DFT results

When a freestanding (111)-oriented monoclinic ZrO2 (P21/c) thin film with a thickness of 3 cation layers (H2O adsorbed on both faces, 4 per 49 Å² on each) is calculated with r²SCAN+rVV10 (remark: not checked against measurements), the surface stress along the cell's 7.33 Å edge (positive if tensile) is 1.21 N/m, the surface stress perpendicular to the cell's 7.33 Å edge (positive if tensile) is -0.57 N/m and the magnitude of the shear surface stress along the cell's 7.33 Å edge is 0.46 N/m.